DFT results

r2SCAN+rVV10 predicts that a surface N atom (bonded to 3 Ti, and to Si of the adsorbate; 0.1 Å above the adsorbate-free surface's top heavy atom) beside the adsorbed product of the step N-H* + SiH2(NEt2)2 → N-SiH2(NEt2)* + HNEt2 on TiN(111), with a full layer of NH in the places of the next N (coverage 1.08 per nm²) (remark: an idealized termination; the product may have lower forms) has a shortest N-Ti bond distance of 2.06 Å, a N-Ti bond length (max) of 2.07 Å and a length of the N-Si bond to the adsorbed species of 1.70 Å.